Simulation summary

DFT-PBEsol run on Fr2Cs3NaH6 (space group Cm) finished: effective mass of electrons = 0.42 mₑ
DFT-PBEsol run on KInMoWO8 (space group No. 156) finished: effective mass of electrons = 2.70 mₑ
DFT-PBEsol run on HgZn5Te6 (space group No. 156) finished: effective mass of electrons = 0.06 mₑ
DFT (r2SCAN) run on Be4SO3 (space group No. 8) finished: effective mass of electrons = 0.53 mₑ
TASK run on MgCdHg3Se5 (space group R3m) finished: effective mass of electrons = 0.06 mₑ
DFT (r2SCAN) run on Mg2Cd2SeS3 (space group No. 1) finished: effective mass of electrons = 0.21 mₑ
MS0 run on Na2ScSbTe4 (space group P2/m) finished: effective mass of electrons = 0.19 mₑ
vdW-DF3-opt2 run on RhAlCl6 (space group No. 5) (remark: doubtful) finished: effective mass of electrons = 3.49 mₑ
r²SCAN+D3(BJ) run on In3Ga5N8 (space group No. 156) finished: effective mass of electrons = 0.11 mₑ
DFT (LDA) run on CsK3AuCl3 (space group No. 221) finished: effective mass of electrons = 0.57 mₑ
EV93 run on RbSr2O6At (space group No. 148) finished: effective mass of electrons = 0.86 mₑ
DFT (r2SCAN) run on AgInSTe (space group No. 24) finished: effective mass of electrons = 0.09 mₑ
TASK run on LiZrNO (space group No. 187) finished: effective mass of electrons = 0.49 mₑ
r²SCAN+D3(BJ) run on GaBP2 (space group No. 160) finished: effective mass of electrons = 0.31 mₑ
DFT-PBEsol run on CuScGeS4 (space group No. 82) finished: effective mass of electrons = 1.15 mₑ
DFT (LDA) run on Ba2GaSbO6 (space group No. 225) finished: effective mass of electrons = 0.15 mₑ
r²SCAN+SOC run on RaCaSe2 (space group R-3m) finished: effective mass of electrons = 0.42 mₑ
MGGAC run on HfZrTi2S8 (space group No. 156) finished: effective mass of electrons = 1.05 mₑ
DFT (r2SCAN) run on CuAgCdGeS2Te2 (space group No. 1) finished: effective mass of electrons = 0.08 mₑ
DFT-PBEsol run on RbScHgBr6 (space group P312) finished: effective mass of electrons = 0.63 mₑ
DFT-PBEsol run on SnGe3Si2N8 (space group No. 160) finished: effective mass of electrons = 0.44 mₑ
mTASK run on SnIn4S7 (space group No. 164) finished: effective mass of electrons = 0.38 mₑ
DFT (r2SCAN) run on K3PS3 (space group No. 160) (remark: doubtful) finished: effective mass of electrons = 1.13 mₑ
DFT (r2SCAN) run on Fr2Ga2As2O (space group C2/m) finished: effective mass of electrons = 0.28 mₑ
r²SCAN+rVV10 run on NiC2N2SeS (space group No. 8) (remark: doubtful) finished: effective mass of electrons = 1.36 mₑ
DFT (r2SCAN) run on CsRbTlInTe2 (space group No. 6) (remark: doubtful: two programs disagree under PBEsol) finished: effective mass of electrons = 0.56 mₑ
BEEF-vdW run on AuSbS2 (space group No. 62) (remark: doubtful) finished: effective mass of electrons = 0.64 mₑ
DFT (r2SCAN) run on Ba2Ga4Te3Se5 (space group No. 6) finished: effective mass of electrons = 0.35 mₑ
DFT (r2SCAN) run on Ba5Se4Te (space group No. 71) (remark: doubtful) finished: effective mass of electrons = 0.42 mₑ
GLLB-SC run on Rb3OBr (space group Pm-3m) finished: effective mass of electrons = 0.45 mₑ
DFT (LDA) run on Sr4H5F3 (space group P-43m) finished: effective mass of electrons = 1.09 mₑ
WC run on Cu3YAl2O6 (space group No. 12) finished: effective mass of electrons = 0.65 mₑ